DFT results

Within HSE06 hybrid DFT, orthorhombic Zn6As3Br2Cl (Pbam) is found to have a calculated minimum direct band gap of 2.47 eV and a calculated band gap with SOC of 2.46 eV.

Experimentally, Y2Si2O7 (phase not stated) has a density of 4.06 g/cm³. monoclinic Y2Si2O7 (YPS) (C2) was studied in GGA-PBEsol, where its density equals 4.25 g cm⁻³ and its energy above the lowest-energy combination of other phases equals 73 meV per atom.

monoclinic Ba3BiAs (P21/c) was studied in r2SCAN+rVV10, where its shear modulus G equals 12 GPa and its Young's modulus (Y) equals 31 GPa.

Ba3Sr2Sc4NbO13 (P-1) was studied in r2SCAN meta-GGA, where its volume per atom equals 14.9 Å³/atom.

Measurements on Sb2O5 (C2/c) find a formation enthalpy of -971.9 kJ/mol (298 K). monoclinic Sb2O5 (antimonic oxide) (C2/m) was studied in HSE06 hybrid DFT, where its E_f equals -1.23 eV per atom.

Experiment gives MoO3 (α) a band gap of 3.0 eV (approximate, reported values vary from 2.7 to 3.2 eV). Within HSE06 hybrid DFT, hexagonal MoO3 (molybdic anhydride) (P-62m) is found to have a calculated band gap of 3.19 eV.

BeCo2O4 (Fd-3m) was studied in r2SCAN meta-GGA, where its net magnetization equals 0.00 Bohr magnetons per atom.

tetragonal ordered Hf0.75Zr0.25O2 (I-42m) was studied in r2SCAN meta-GGA, where its shear modulus G equals 63 GPa and its Young's modulus (Y) equals 171 GPa.

Within r2SCAN meta-GGA, tetragonal NbGa3 (I4/mmm) is found to have a density of 8.00 g cm⁻³, an energy above the lowest-energy combination of other phases of -21 meV per atom, a cohesive energy of the solid of 4.09 eV per atom and a density of states at the Fermi level of 0.15 per eV per atom.

Within HSE06 hybrid DFT, monoclinic GaCrRh2O6 (C2/c) is found to have an E_f of -1.50 eV per atom.

Within r2SCAN+rVV10, PdAuBi3 (Pm) is found to have a volume per atom of 25.3 Å³/atom.

Experiment gives MnO (manganosite, Fm-3m) a band gap of 3.6 eV. wurtzite MnO (P63mc) was studied in HSE06 hybrid DFT, where its calculated band gap equals 1.96 eV.

The (001) surface of Na3TlF6 (P21/c) was studied in r2SCAN+rVV10 (remark: about 0.9 eV more on a face of like energy), where its VBM depth below vacuum (semi-local functional) equals 7.94 eV and its semilocal electron affinity χ = E_vac − E_C equals 3.68 eV.

RbLaO2 (P63/mmc) was studied in r2SCAN+rVV10, where its net magnetization equals 0.00 Bohr magnetons per atom.

Within the study of adsorption in HSE06+D4 (starting from r2SCAN's structures), tetragonal MnTi2O6(110) surface (P42/mnm) is found to have a ΔE_H* (HSE06+D4) of -2.80 eV.

rhombohedral CsNbF6 (cesium hexafluoroniobate(V)) (R-3) was studied in r2SCAN meta-GGA, where its bulk modulus B_0 equals 14 GPa.

triclinic BiMn3(IO3)(SeO3)7 (P1) was studied in r2SCAN meta-GGA, where its E_f equals -1.05 eV per atom.

Within r2SCAN meta-GGA, the (10-2) surface of Na6(BO4)(BO3) (Pc) is found to have a γ_surf of 0.42 J m⁻².

orthorhombic SrCu2GeSe4 (Ama2) was studied in r2SCAN meta-GGA, where its E_f equals -0.81 eV per atom.

Within r2SCAN+rVV10, tetragonal BaLa2Te4(310) surface (I-42d) is found to have a γ_surf of 0.68 J m⁻².

monoclinic Ba4Sb3O10 (Cm) was studied in r2SCAN meta-GGA, where its net magnetization equals 0.00 Bohr magnetons per atom.

orthorhombic Na7AsS2 (Cmcm) was studied in HSE06+D3, where its volume per atom equals 20.9 Å³/atom.

tetragonal CsRb(SH)(SeH) (P4) was studied in HSE06 hybrid DFT, where its calculated band gap equals 4.28 eV.

rhombohedral Ba2SnB6S12(0001) surface (R-3) was studied in r2SCAN meta-GGA, where its VBM depth below vacuum (semi-local functional) equals 5.13 eV and its semilocal electron affinity χ = E_vac − E_C equals 3.26 eV.

triclinic Zn18InZr20N40 (P1) was studied in r2SCAN meta-GGA, where its volume per atom equals 12.5 Å³/atom.

Within RPBE, orthorhombic TaCoNi2(100) surface (Amm2) is found to have a hydrogen adsorption energy calculated with the RPBE functional of -0.77 eV, a nitrogen adsorption energy calculated with the RPBE functional of -0.75 eV and a hydrogen adsorption energy minus nitrogen adsorption energy calculated with the RPBE functional of -0.02 eV.

Within r2SCAN meta-GGA, the (100) surface of Ti6Fe7Al16 (Fm-3m) is found to have a workfunction of 4.28 eV.

orthorhombic Na5Au3Hf4O12 (Cmcm) was studied in r2SCAN meta-GGA, where its bulk modulus B_0 equals 87 GPa.

Within r2SCAN+rVV10, orthorhombic ordered Rb0.5K0.5LiO (Pcca) is found to have a bulk modulus B_0 of 40 GPa.

The (0001) surface of TlDyTe2 (R-3m) (another cut) was studied in r2SCAN+rVV10 (remark: may be polar), where its γ_surf equals 0.72 J m⁻².

Within G₀W₀@r2SCAN, before the exciton, tetragonal HfSn2O6 (P42/mnm) is found to have a one-shot GW bandgap before subtracting the exciton binding energy of 4.65 eV.

Within r2SCAN meta-GGA, orthorhombic KZn4P3(010) surface (Cmcm) is found to have a γ_surf of 0.36 J m⁻².